r2SCAN run on P at the Σ5 (310)[001] symmetric tilt grain boundary in fcc Cu, substituting for Cu, 1.24 solute atoms per nm² finished: shortest phosphorus-copper distance = 2.23 Å, phosphorus solute charge by Bader partitioning = -0.57 e, increase in normal expansion over the pure, solute-free grain boundary = 0.02 Å